DFT results

Ti₂PtNiSi₂ (R3m), +2.4% uniaxial deformation along [11-20]
functional: r²SCAN
lattice constant a: 4.041 angstrom
length of lattice vector c: 19.73 angstrom
D_calc: 7.134 g/cc
mean NN distance: 2.419 angstrom
shortest Pt–X distance (X in the first shell): 2.502 angstrom
longest center-to-vertex distance in the Pt coordination polyhedron: 2.547 angstrom

Ni₃Ge (P6₃/mmc)
functional: HSE06
enthalpy of formation: -0.21 eV per atom
lab value: Ni3Ge (Pm-3m): formation enthalpy -117 kJ/mol

La₂Pd₂Sn (P4/mbm)
functional: GGA-PBEsol
bulk modulus B_0: 84 GPa

SrZrTeO6 (P312)
functional: GGA-PBEsol
bulk modulus B_0: 92 GPa

Ga5Al3Se7S (P3m1), +1.5% shear strain between [11-20] and [0001]
functional: HSE06+D3(BJ)
theoretical min. direct gap: 1.771 eV

NaAs₃O₄Br₂ (Amm2)
functional: LDA
directionally averaged hole effective mass (harmonic mean): 1.150 mₑ

CuCa₂GaTe₄ (I-42m)
functional: r²SCAN
enthalpy of formation: -0.89 eV per atom

Ca2OsBiO6 (R-3)
functional: HSE12
remark: doubtful: the result may have an error that comes from the set-up or the analysis
strong-absorption edge at α = 10 × 10⁴ cm⁻¹: 3.342 eV
optical reflectivity at a wavelength of 589 nm: 17.18 %
n(589 nm): 2.416
k at 589 nm: 0.000
n(193 nm): 2.095
k at 193 nm: 0.825